Computed values

crystal, symmetry, system, functional, remark, result
Sr2HfMnO6, "I4/m, #87", -, DFT-PBEsol, doubtful, hole mass (harmonic mean over directions) 2.962 m_e
NaLiTa2O6, "Cmmm, #65", -, DFT-PBEsol, doubtful, hole mass (harmonic mean over directions) 1.693 m_e
Pb2SnGeS6, "Amm2, #38", -, DFT-PBEsol, doubtful, hole mass (harmonic mean over directions) 0.887 m_e
HfSnO4, I41/a, -, DFT-PBEsol, -, hole mass (harmonic mean over directions) 2.055 m_e
Zr3SiO8, "Immm, #71", -, DFT-PBEsol, -, hole mass (harmonic mean over directions) 1.712 m_e
tetragonal BiOI, P4/nmm, -, optB88-vdW, doubtful, hole mass (harmonic mean over directions) 0.645 m_e
Zn4S2SeTe, Pmm2, -, TPSS, doubtful, hole mass (harmonic mean over directions) 0.303 m_e
Li2NbBiO6, "R-3, #148", [0001] axis strained uniaxially by +3%, DFT-PBEsol, -, "hole mass (harmonic mean over directions) 1.970 m_e; energy relative to the unstrained cell 4.537 meV/atom; uniaxial stress, positive in tension 4.654 GPa"
SnGeSi2O8, "Immm, #71", pressure: 12 GPa, mBJ, -, hole mass (harmonic mean over directions) 1.500 m_e
MgI2O6, P21, -, DFT-PBE, doubtful, hole mass (harmonic mean over directions) 3.889 m_e
ordered Ga0.5Al0.5P, "P3m1, #156", biaxially strained by +2.4% in the (11-20) plane, DFT (LDA), -, "hole mass (harmonic mean over directions) 0.281 m_e; energy relative to the unstrained cell 13.28 meV/atom; mean in-plane stress, positive in tension 4.357 GPa"
Sn2ZrTiO6, "P4mm, #99", -, DFT-PBE, -, hole mass (harmonic mean over directions) 0.456 m_e